{"formula": "Al/TaN/Al trilayer of fcc Al(111) and Ta-terminated rock-salt TaN(111), 7 atomic planes thick", "case": "layers given from bottom to top, coincidence supercell of 16:13:16 surface cells, strain ≤ 0.5%, close-packed directions rotated by 14° then 14° from one crystal to the next, both leads in the same orientation", "xc": "LAK + Landauer transport", "remark": "the same calculation in r2SCAN missed its lab check on sharp joins of pure metals; an idealized interface; a lower structure may exist", "Sharvin-corrected specific resistance [fΩ m²]": 3.06, "R̄ [%]": 81.0, "Landauer conductance per unit area [×10¹⁵ S/m²]": 0.2644}
{"formula": "the Σ3 (441)/(225)[1-10] asymmetric tilt grain boundary in rock-salt TiN", "xc": "PBEsol + Landauer transport", "remark": "the same calculation in r2SCAN missed its lab check on pure metals' clean boundaries", "Sharvin-corrected specific resistance [fΩ m²]": 1.06, "average reflection probability R for electrons incident from the (441) grain [%]": 57.7, "average reflection probability R for electrons incident from the (225) grain [%]": 57.1, "Landauer conductance per unit area [×10¹⁵ S/m²]": 0.5394}
{"formula": "bcc W(110) / 1 atomic plane of hcp Ti(0001) / bcc W(110) junction", "case": "bottom → top, 15:14:15 surface cells, ε_max = 1.3%, close-packed rows ∥", "xc": "LDA + Landauer transport", "remark": "the same calculation in r2SCAN missed its lab check on sharp joins of pure metals; an idealized interface; a layer is distorted or partly rebuilt; its magnetic state is unsure", "Sharvin-corrected specific resistance [fΩ m²]": 0.982, "R̄ [%]": 47.8, "Landauer conductance per unit area [×10¹⁵ S/m²]": 0.4865}
{"formula": "L12 Al3Sc(111) / about 10 Å of melt-quenched TiN / L12 Al3Sc(111) junction", "case": "the lowest in energy of 3 small samples, listed from the bottom up, close-packed rows parallel, the two leads twinned", "xc": "r²SCAN + Landauer transport", "remark": "this method missed its lab check on sharp joins of pure metals; a learned potential made the glass; the film has reacted with the leads; it has moments that may be an artifact", "Sharvin-corrected specific resistance [fΩ m²]": 5.45, "R̄ [%]": 74.6, "Landauer conductance per unit area [×10¹⁵ S/m²]": 0.1369}
{"formula": "Σ13 (431)[-111] symmetric tilt grain boundary in bcc V", "xc": "PBEsol + Landauer transport", "remark": "the same calculation in r2SCAN missed its lab check", "Sharvin-corrected specific resistance [fΩ m²]": 0.502, "R̄ [%]": 52.0, "Landauer conductance per unit area [×10¹⁵ S/m²]": 1.035}
{"formula": "(103) twin in C54-type TiSi2", "case": "axis convention a < b < c", "xc": "LAK + Landauer transport", "remark": "the same calculation in r2SCAN missed its lab check on pure metals' clean boundaries", "Sharvin-corrected specific resistance [fΩ m²]": 1.12, "R̄ [%]": 39.9, "Landauer conductance per unit area [×10¹⁵ S/m²]": 0.3552}
{"formula": "(11 11 -1)/(115) asymmetric tilt interface between two fcc Ir grains in the Σ3 misorientation about [1-10]", "xc": "PBEsol + Landauer transport", "remark": "the same calculation in r2SCAN missed its lab check; may include another fault beside the boundary", "Sharvin-corrected specific resistance [fΩ m²]": 0.325, "average reflection probability R for electrons incident from the (11 11 -1) grain [%]": 39.4, "average reflection probability R for electrons incident from the (115) grain [%]": 40.3, "Landauer conductance per unit area [×10¹⁵ S/m²]": 1.227}
{"formula": "the Σ83 (119)[1-10] symmetric tilt grain boundary in fcc Cu", "xc": "r²SCAN + Landauer transport", "remark": "this method missed its lab check; may depend on the cell's size", "Sharvin-corrected specific resistance [fΩ m²]": 0.109, "R̄ [%]": 10.9, "Landauer conductance per unit area [×10¹⁵ S/m²]": 0.9983}
{"formula": "the hcp Ru(0001) / 4 atomic planes of rock-salt ZrN(001) / hcp Ru(0001) junction", "case": "listed from the bottom up, matched at 5:3:5 surface cells, strained by up to 1.4%, each crystal's close-packed rows turned from the last one's by 14° then 14°", "xc": "LAK + Landauer transport", "remark": "the same calculation in r2SCAN missed its lab check on sharp joins of pure metals; an idealized interface", "Sharvin-corrected specific resistance [fΩ m²]": 3.34, "R̄ [%]": 85.0, "Landauer conductance per unit area [×10¹⁵ S/m²]": 0.2546}
{"formula": "Σ13 (510)[001] symmetric tilt grain boundary in fluorite NiSi2", "xc": "LAK + Landauer transport", "remark": "the same calculation in r2SCAN missed its lab check on pure metals' clean boundaries; a lower structure may exist", "Sharvin-corrected specific resistance [fΩ m²]": 4.15, "R̄ [%]": 67.5, "Landauer conductance per unit area [×10¹⁵ S/m²]": 0.1627}
{"formula": "the (31-41) twin boundary in hcp Ru", "xc": "PBEsol + Landauer transport", "remark": "the same calculation in r2SCAN missed its lab check", "Sharvin-corrected specific resistance [fΩ m²]": 0.817, "R̄ [%]": 54.7, "Landauer conductance per unit area [×10¹⁵ S/m²]": 0.6691}
{"formula": "hcp Ru(0001) / 7.2 N atoms per nm² / CsCl-type RuAl(110) junction", "case": "listed bottom to top, 15:8 surface-cell match, strain ≤ 2%, close-packed rows parallel", "xc": "r²SCAN + Landauer transport", "remark": "this method missed its lab check on sharp joins of pure metals; an idealized interface; it has moments that may be an artifact; a lower structure may exist", "Sharvin-corrected specific resistance [fΩ m²]": 1.67, "electron reflection coefficient R (mean), bottom Ru side incidence [%]": 74.3, "mean backscattering probability for electrons from the upper RuAl [%]": 68.3, "Landauer conductance per unit area [×10¹⁵ S/m²]": 0.4282}
{"formula": "Σ13 (31-40)[0001] symmetric tilt grain boundary in hcp Hf", "xc": "PBEsol + Landauer transport", "remark": "the same calculation in r2SCAN missed its lab check; may depend on the cell's size", "Sharvin-corrected specific resistance [fΩ m²]": 3.26, "R̄ [%]": 63.1, "Landauer conductance per unit area [×10¹⁵ S/m²]": 0.1934}
{"formula": "Σ9 (114)[1-10] symmetric tilt grain boundary in bcc W", "xc": "PBEsol + Landauer transport", "remark": "the same calculation in r2SCAN missed its lab check", "Sharvin-corrected specific resistance [fΩ m²]": 1.22, "R̄ [%]": 53.8, "Landauer conductance per unit area [×10¹⁵ S/m²]": 0.4396}
{"formula": "the bcc Mo(110) / 3.6 Si atoms per nm² / bcc Mo(110) junction", "case": "listed from the bottom up, close-packed rows parallel", "xc": "PBEsol + Landauer transport", "remark": "the same calculation in r2SCAN missed its lab check on sharp joins of pure metals; an idealized interface", "Sharvin-corrected specific resistance [fΩ m²]": 0.533, "R̄ [%]": 38.9, "Landauer conductance per unit area [×10¹⁵ S/m²]": 0.7295}
{"formula": "the bcc Mo(110) / about 15 Å of melt-quenched TiN / bcc Mo(110) junction", "case": "mean of 3 small samples, listed from the bottom up, close-packed rows parallel", "xc": "r²SCAN + Landauer transport", "remark": "this method missed its lab check on sharp joins of pure metals; a learned potential made the glass", "Sharvin-corrected specific resistance [fΩ m²]": 5.45}